{"compound": "In2SSe2", "space_group": "P-3m1", "system": "-1% biaxial strain in the (0001) plane", "method": "PBEsol+D3(BJ)", "remark": "doubtful: the gap is so narrow that the bands may be crossed or inverted", "computed min. direct gap [eV]": 0.651}
{"compound": "La4Rh3", "space_group": "I-43d", "system": "+0.5% isotropic strain within the (110) plane", "method": "DFT-PBE", "electronic DOS in a window of about ±0.4 eV centered on the Fermi energy [states/eV per atom]": 0.584, "total energy per atom referenced to zero strain [meV atom⁻¹]": 0.258, "mean in-plane stress (negative in compression) [GPa]": 0.377}
{"compound": "Zr5NbC3N3", "space_group": "P3m1", "method": "DFT (r2SCAN)", "electronic DOS in a window of about ±0.4 eV centered on the Fermi energy [states/eV per atom]": 0.264}
{"compound": "B2 ScPt", "space_group": "Pm-3m", "method": "DFT-PBE", "elastic stiffness coefficient c44 [GPa]": 53.45, "polycrystalline Poisson's ratio ν (Hill average)": 0.362, "polycrystalline longitudinal sound velocity [km s⁻¹]": 4.195, "vt (polycrystal) [km s⁻¹]": 1.953, "Debye temperature derived from elastic moduli [K]": 249.7, "lab value": "Debye temperature = 227 K (CsCl type, calorimetric, extrapolated to 0 K)"}